Calculated properties

InAl2AsSb2 in P3m1 / HSE06 / transverse speed of sound in a polycrystal: 2.585 km/s / elastic Debye temperature: 278.7 K
CdPb5S2Se4 in P1, No. 1 / PBEsol / bulk modulus: 52 GPa